First-principles data

DFT (r2SCAN) predicts that Cd2Hg2SeTe3 (Cm) has an E_f of -0.39 eV atom⁻¹. RPBE gives the (001) face of tetragonal Cr2VO6 (#136) (4.3 Å thick layer) a net magnetic moment μ of 0.56 Bohr magnetons per atom. hybrid DFT (HSE06) predicts that the (11-20) face of trigonal Ge3Si (#156) (8.0 Å slab, dangling bonds saturated with H) has a valence band maximum below the vacuum level of 5.13 eV. DFT-PBEsol predicts that β-MnO2 (remark: not the ground state) has a net magnetic moment μ of 1.00 Bohr magnetons per atom. DFT (LDA) predicts that the (001) surface of gamma-TiCu (P4/nmm) (17.8 Å film) (remark: doubtful: it includes the strain energy of another functional's geometry) has a specific surface energy of 2.84 J m-2. DFT-PBEsol predicts that the (010) face of orthorhombic Cd2SSe (#26) (14.6 Å thick layer) has a valence band maximum below the vacuum level of 5.69 eV. SevenNet-l3i5 (machine-learned potential) gives monoclinic GeSi2O6 (#5) a volume per atom of 13.7 Å³/atom. HSE06@PBE gives an isolated sheet of monoclinic GaIn5Te2Se4 (#8) (1-layer) (remark: doubtful) an electron affinity (EA) of 4.23 eV. DFT (r2SCAN) predicts that an isolated sheet of r-BN (#160) (N = 4 layers) (remark: doubtful) has a valence band maximum below the vacuum level of 5.72 eV. DFT-PBE gives tetragonal SnTiCa2O6 (#87) an E_f of -2.63 eV atom⁻¹. DFT (r2SCAN) predicts that orthorhombic Ge2Si (#74) has a cell length a of 3.953 angstrom, a unit-cell parameter b of 3.955 angstrom, a c-axis lattice parameter of 16.75 angstrom, a D_calc of 4.396 g/cc, an average nearest-neighbour interatomic distance of 2.409 angstrom and a closest contact distance among atoms other than hydrogen of 2.377 angstrom. PBE+D3(BJ) predicts that the (100) surface of Ga2PAs (Pmn21) (4.0 Å film) has a valence band maximum below the vacuum level of 5.51 eV. r2SCAN+rVV10 gives orthorhombic SrBaSi4 (#20) an E_f of -0.46 eV atom⁻¹. rev-vdW-DF2 gives monoclinic Nb2PdS6 (#12) an E_f of -0.98 eV atom⁻¹. DFT-PBE gives the (110) face of tetragonal TaHfC2 (#123) (9.0 Å thick layer) (remark: doubtful: it includes the strain energy of another functional's geometry) a specific surface energy of 1.49 J m-2. PW91 gives the (100) face of orthorhombic ZrHfSi2 (#31) (7.5 Å thick layer) (remark: doubtful: it includes the strain energy of another functional's geometry) a specific surface energy of 1.86 J m-2. PET-MAD-S 1.6 (machine-learned potential) gives rhombohedral Ga2CS (#160) a shear modulus (VRH average) of 58.46 GPa, a VRH Young's modulus of 145.2 GPa, a C11 of 223.0 GPa, a C12 of 60.80 GPa, a C13 of 35.10 GPa and a C33 of 154.0 GPa. EAM (force field) predicts that the (110) surface of ZrTiCu2 (P4/mmm) (8.9 Å film) has a specific surface energy of 1.86 J m-2. DFT-PBE predicts that tetragonal FeMnBa2O6 (#123) has a density of states within about 0.4 eV of the Fermi energy of 0.318 states/eV per atom, a degree of spin polarisation around EF of 41.30 % and a largest single-site spin moment (m_max) of 2.784 μB. hybrid DFT (HSE06) predicts that an isolated sheet of monoclinic NiCoBr4 (#12) (N = 2 layers) has a calculated E_gap of 2.69 eV. DFT (LDA) predicts that a (100) film of WMoSi4 (about 8 Å thick ({001} on the underlying tetragonal axes), with Ge for the outermost Si) has a density of states within about 0.2 eV of the Fermi energy of 0.596 states/eV per atom. PET-OMat-S (machine-learned potential) predicts that an antimony atom occupying a silicon lattice site (site 2 of 2) in tetragonal SnHfSi2O8 (#119) (1 of 6 replaced) has a ΔE_sub of 6.94 eV. PET-OMat-S (machine-learned potential) predicts that the (100) face of orthorhombic GaNi2Sb (#31) (5.5 Å thick layer) has a specific surface energy of 1.11 J m-2. LDA+U gives TiC2O6 (C222) a directionally averaged hole effective mass (harmonic mean) of 1.997 m_e.